First-principles data

With r2SCAN with semicore states, we obtain for an O atom (bonded to 2 In and 1 Ga at 1.82 to 2.19 Å) in InGaZnO4 with an amorphous structure (quenched, defect-free, sample ID 8) (remark: such values missed their lab check; a learned potential made the glass) a C_Q (e²qQ/h) of ¹⁷O of 4.86 MHz.
Calculations on an O atom (bonded to 4 Zn; 3.86 Å from the defect) at an O vacancy holding two H (charge 0; as two H on metals; the missing O was bonded to 1 Ga and 2 Zn; nearest metals Zn at 1.8 Å, Zn at 1.9 Å, Ga at 2.4 Å, Zn at 3.3 Å and Ga at 3.3 Å) in In-Ga-Zn oxide (amorphous, 1:1:4 metal atomic ratio) with HSE06 on r2SCAN geometries (remark: such values missed their lab check; a learned potential made the glass; the sign means little, as η is near 1) yield a C_Q (e²qQ/h) of ¹⁷O of 2.44 MHz.